Calculated properties

1. bare TiO2 anatase (101) surface, surface Ti atom (bonded to 5 O, and to C of the adsorbate; 0.7 Å below the adsorbate-free surface's top heavy atom) beside intact adsorbed AlMe3, surface coverage 0.86 nm⁻²: r2SCAN on r2SCAN+rVV10 geometries Bader charge of Ti (ground state) 2.27 e